DFT results

| Crystal | Space group | System | Theory | Mean atomic volume [Å³ per atom] |
|---|---|---|---|---|
| orthorhombic TaRuIrCo | Pmmm, #47 | +2.4% uniaxial strain along [010] | PET-OMat-S (machine-learned potential) | 14 |
| monoclinic ordered Al0.5Ga1.5O3 | Cm, #8 | - | PET-MAD-S 1.6+D3(BJ) (machine-learned potential) | 10 |